We ran r2SCAN on a S monovacancy in zinc-blende SZn (in the q = +2 charge state) and found that its ⟨q$_{Bader}$⟩ over 4 Zn atoms at 2.9 Å from the defect centre is 0.91 e and its ⟨q$_{Bader}$⟩ over 12 S atoms at 3.8 Å from the defect centre is -0.93 e.